[GGA-PBEsol] CoNi3Ge4 in Pm, (10-1) surface, no spin: specific surface energy = 1.73 J m-2
[RPBE] Y2Ni5Cu5 in Pmmm, (013) surface, no spin: specific surface energy = 1.44 J m-2
[r²SCAN] C15 GdNi2(211) surface: specific surface energy = 1.61 J m-2
[r²SCAN] Pr3HoO6 in Ia-3, (110) surface: specific surface energy = 1.13 J m-2
[r2SCAN+rVV10] YCu2Ga3(11-21) surface in #191: specific surface energy = 1.32 J m-2
[r2SCAN+rVV10] SrInBi2(100) surface in #129 (remark: perhaps lowered by a distortion): specific surface energy = 0.42 J m-2
[r2SCAN+rVV10] Hf5AgSn3(10-10) surface in #193: specific surface energy = 1.60 J m-2
[r2SCAN+U+rVV10] CrZr2O6(101) surface in #2: specific surface energy = 1.22 J m-2
[GGA-PBEsol] HfTa2C2 in Immm, (103) surface: specific surface energy = 2.39 J m-2
[r²SCAN] TmAuAl2(041) surface in #63: specific surface energy = 1.42 J m-2
[r²SCAN] Sc6Te2Se(001) surface in #12: specific surface energy = 0.86 J m-2
[r²SCAN] CuBSeS(221) surface in #9: specific surface energy = 0.41 J m-2
[r²SCAN] Ti3SnC2 MAX phase(0001) surface in #194: specific surface energy = 1.79 J m-2
[r²SCAN] YSb3O9(20-3) surface in #11: specific surface energy = 1.43 J m-2
[r²SCAN] GaAl2N3(313) surface in #8: specific surface energy = 2.32 J m-2
[r²SCAN] HoRhO3(301) surface in #62 (remark: may be polar): specific surface energy = 2.01 J m-2
[r²SCAN] SrPd2Tl2(011) surface in #62: specific surface energy = 0.69 J m-2
[r2SCAN+U+rVV10] Cs3Mo2Cl9(10-10) surface in #194: specific surface energy = 0.18 J m-2
[r²SCAN] beta-dirubidium carbonate(210) surface in #62 (remark: perhaps lowered by a distortion): specific surface energy = 0.26 J m-2
[GGA-PBEsol] Ta2V3Si(0001) surface in #194: specific surface energy = 2.97 J m-2
[r²SCAN] Cd2ZnO3(100) surface in #44: specific surface energy = 0.92 J m-2
[r²SCAN] Zr2RuAl3(20-21) surface in #194: specific surface energy = 1.88 J m-2
[r²SCAN] CuCd2GaTe4(102) surface in #82: specific surface energy = 0.32 J m-2
[r2SCAN+rVV10] ThTi2O6 in C2/m, (010) surface: specific surface energy = 1.21 J m-2